GGA-PBEsol run on ScTiAs2 in C2/m finished: computed band gap = 0.0 eV
HSEsol run on SrZn₂Sn₂(100) surface in #11, 14.0 Å thick film finished: computed band gap = 0.0 eV